Simulation summary

Task: estimate the r2SCAN result for Y6CO3N2 (space group C2/m, no. 12).
Answer: L* (CIELAB colour) 36, a* value 20, CIE 1976 b* coordinate -16 and chroma in the CIE L*a*b* colour space 25

Task: estimate the r2SCAN result for Pd8AgGa2 (space group C2/m).
Answer: L* (CIELAB colour) 81, a* value 1, CIE 1976 b* coordinate 4 and chroma in the CIE L*a*b* colour space 4